DFT results

Sc3TeS [P21/m] was studied in DFT (r2SCAN), where its density of states at the Fermi level with spin-orbit coupling equals 0.65 per eV per atom.